| Crystal | Space group | System | Theory | Remark | Result |
|---|---|---|---|---|---|
| AgCu2AuSn2 | C2/c | Mg substituting for Ag, 1 in 6 | GGA-PBEsol | - | average DOS within approximately ±0.4 eV of the Fermi level 0.340 states/eV per atom |
| Al$_{7}$GaSr$_{2}$ | P-4m2, No. 115 | Li substituting for Ga (Li$_{Ga}$), 1 in every 4 substituted | GGA-PBEsol | - | average DOS within approximately ±0.4 eV of the Fermi level 0.270 states/eV per atom |
| Ti$_{10}$ON | P-1, No. 2 | - | GGA-PBEsol | - | average DOS within approximately ±0.4 eV of the Fermi level 0.876 states/eV per atom; ΔE$_{mix}$ vs. C2/c Ti$_{5}$O and C2/c Ti$_{5}$N -2.932 meV per atom |
| Al$_{10}$Cu$_{2}$Pt$_{3}$ | C2/m, No. 12 | neutral Al interstitial (Al$_{i}$), supercell size: 45 atoms | HSE | - | average DOS within approximately ±0.4 eV of the Fermi level 0.286 states/eV per atom |
| NiCo$_{2}$Fe$_{5}$ | Pm, No. 6 | neutral Fe vacancy (V$_{Fe}$) (next to 6 Fe and 2 Ni), supercell size: 32 atoms | HSE | - | average DOS within approximately ±0.4 eV of the Fermi level 0.338 states/eV per atom; spin polarisation in the vicinity of the Fermi level -34.60 %; net spin magnetic moment per cell 74.36 μB; maximum local spin moment 3.182 μB |
| MnW$_{2}$B$_{2}$ | P4/mbm, No. 127 | neutral O interstitial (O$_{i}$), supercell size: 30 atoms | r²SCAN | not the ground state | average DOS within approximately ±0.4 eV of the Fermi level 0.389 states/eV per atom; spin polarisation in the vicinity of the Fermi level -6.55 %; net spin magnetic moment per cell 12.87 μB; maximum local spin moment 2.364 μB |
| Sr$_{8}$Sb$_{5}$Te | I-4, No. 82 | Ge substituting for Sb (Ge$_{Sb}$) (site 1 of 2), 1 in every 10 substituted | GGA-PBEsol | - | average DOS within approximately ±0.4 eV of the Fermi level 0.507 states/eV per atom |
| Pd$_{4}$Pt$_{4}$Fe | I4/mmm, No. 139 | neutral C interstitial (C$_{i}$), supercell size: 27 atoms | GGA-PBEsol | - | average DOS within approximately ±0.4 eV of the Fermi level 1.009 states/eV per atom; spin polarisation in the vicinity of the Fermi level -13.45 %; maximum local spin moment 3.274 μB |
| B2 MnNi | - | Si substituting for Ni (Si$_{Ni}$), 1 in every 16 substituted | GGA-PBEsol | - | average DOS within approximately ±0.4 eV of the Fermi level 0.864 states/eV per atom; spin polarisation in the vicinity of the Fermi level -44.55 %; net spin magnetic moment per cell 65.86 μB; maximum local spin moment 3.389 μB |
| MoNb$_{2}$TaSe$_{8}$ | Pmm2, No. 25 | neutral Mo-on-Se antisite (Mo$_{Se}$) (site 4 of 4), supercell size: 24 atoms | MS-B86bl | - | average DOS within approximately ±0.4 eV of the Fermi level 0.467 states/eV per atom |
| V3Rh5 | Amm2 | neutral Rh vacancy (site 2 of 3), 32-atom cell | r2SCAN+D3(BJ)-ATM | doubtful: the cells may be in different spin or electronic states, so their differences needn't come from the stated change | average DOS within approximately ±0.4 eV of the Fermi level 0.849 states/eV per atom; net spin magnetic moment per cell 10.62 μB |
| Zr6B2CS3 | P-1 | Cl substituting for S (site 1 of 2), 1 in 9 | r²SCAN | - | average DOS within approximately ±0.4 eV of the Fermi level 0.314 states/eV per atom |
| Zn$_{2}$ZrSc | Fm-3m, No. 225 | - | r2SCAN+SOC | - | average DOS within approximately ±0.4 eV of the Fermi level 0.766 states/eV per atom |
| Pd$_{9}$CoFe$_{2}$ | P4/mmm, No. 123 | Ni substituting for Co (Ni$_{Co}$), 1 in every 4 substituted | GGA-PBEsol | - | average DOS within approximately ±0.4 eV of the Fermi level 1.136 states/eV per atom; spin polarisation in the vicinity of the Fermi level -49.25 %; net spin magnetic moment per cell 44.16 μB; maximum local spin moment 3.293 μB |
| Rh$_{2}$La$_{3}$ | R-3, No. 148 | Hf substituting for La (Hf$_{La}$) (4-fold site), 1 in every 18 substituted | r²SCAN | - | average DOS within approximately ±0.4 eV of the Fermi level 0.796 states/eV per atom |
| Sr2MgPt4Ga3 | P-4m2 | neutral Pt-on-Mg antisite, 40-atom cell | r²SCAN | - | average DOS within approximately ±0.4 eV of the Fermi level 0.425 states/eV per atom |
| WNb$_{2}$TaS$_{8}$ | P-6m2, No. 187 | Se substituting for S (Se$_{S}$) (site 3 of 4), 1 in every 32 substituted | rVV10 | - | average DOS within approximately ±0.4 eV of the Fermi level 0.537 states/eV per atom |
| SnVNb$_{14}$ | P4/mmm, No. 123 | - | SCAN+rVV10 | - | average DOS within approximately ±0.4 eV of the Fermi level 1.104 states/eV per atom |
| Ru$_{2}$Cr | Pnma, No. 62 | - | r²SCAN | - | average DOS within approximately ±0.4 eV of the Fermi level 0.827 states/eV per atom |
| Ag$_{5}$MgCa$_{4}$ | P4/mmm, No. 123 | Sr substituting for Ca (Sr$_{Ca}$) (8-fold site), 1 in every 16 substituted | r2SCAN+SOC | - | average DOS within approximately ±0.4 eV of the Fermi level 0.537 states/eV per atom |
| CuAl2-type In$_{2}$Ag | - | Na substituting for Ag (Na$_{Ag}$), dopant: Na, 25% | TM | - | average DOS within approximately ±0.4 eV of the Fermi level 0.383 states/eV per atom |
| In$_{3}$ZnAu$_{2}$Y$_{2}$Ca | Imm2, No. 44 | - | GGA-PBEsol | - | average DOS within approximately ±0.4 eV of the Fermi level 0.420 states/eV per atom; highest zone-center phonon frequency of the computed cell 197.9 cm-1 |
| SnAlPt$_{5}$ | P4/mmm, No. 123 | neutral Pt-on-Sn antisite (Pt$_{Sn}$), supercell size: 28 atoms | AM05 | - | average DOS within approximately ±0.4 eV of the Fermi level 0.676 states/eV per atom |
| NbTiZrSb | I4/mmm, No. 139 | - | r²SCAN | - | average DOS within approximately ±0.4 eV of the Fermi level 0.710 states/eV per atom; G$_{H}$ 63.85 GPa; Young's modulus (Voigt–Reuss–Hill average) 164.1 GPa; ΔE$_{mix}$ vs. P4/mmm Ti$_{2}$NbSb and P4/mmm Zr$_{2}$NbSb 35.67 meV per atom; VRH Poisson's ratio 0.285; polycrystalline P-wave velocity 5.334 km s⁻¹ |
| GaNi$_{3}$Ca$_{2}$Ge$_{4}$ | P-4m2, No. 115 | neutral Ni vacancy (V$_{Ni}$) (5-fold site), supercell size: 30 atoms | GGA-PBEsol | - | average DOS within approximately ±0.4 eV of the Fermi level 0.451 states/eV per atom |
| HfSc$_{2}$N$_{3}$ | P-3m1, No. 164 | P substituting for N (P$_{N}$) (next to 3 Hf and 3 Sc), 1 in every 12 substituted | r²SCAN | - | average DOS within approximately ±0.4 eV of the Fermi level 0.181 states/eV per atom |
| copper | - | substitutional Mo (Mo$_{Cu}$), 1 in every 27 substituted | DFT-LDA | - | average DOS within approximately ±0.4 eV of the Fermi level 0.502 states/eV per atom; maximum local spin moment 0.002 μB |
| AlAu$_{5}$Pd$_{6}$ | Immm, No. 71 | - | r2SCAN+SOC | - | average DOS within approximately ±0.4 eV of the Fermi level 0.374 states/eV per atom |
| Hf6ZrC3N4 | C2/m | neutral C vacancy (site 1 of 2), 42-atom cell | optB88-vdW | - | average DOS within approximately ±0.4 eV of the Fermi level 0.231 states/eV per atom |
| Pa$_{3}$As$_{4}$ | I-43d, No. 220 | P substituting for As (P$_{As}$), 1 in every 16 substituted | SG4 | - | average DOS within approximately ±0.4 eV of the Fermi level 1.442 states/eV per atom |
| Ca4Cu3Zn | Pmm2 | - | GGA-PBEsol | - | average DOS within approximately ±0.4 eV of the Fermi level 0.608 states/eV per atom |
| MoTiW2S8 | Pmm2 | - | r2SCAN-L | - | average DOS within approximately ±0.4 eV of the Fermi level 0.273 states/eV per atom |